Computed values

We ran GGA-PBE on orthorhombic barium germanate and found that its magnetic moment per atom is 0.00 μB/atom.

When A15 SbV3 is calculated with r2SCAN meta-GGA, the E_form is -0.28 eV/atom.

We ran r2SCAN meta-GGA on C5Ta3UW [R3m, No. 160] and found that its E_form is -0.49 eV/atom.

We ran r2SCAN meta-GGA on As2ClO4Yb [P21/c, No. 14] and found that its atomic volume is 14.6 Å³ per atom.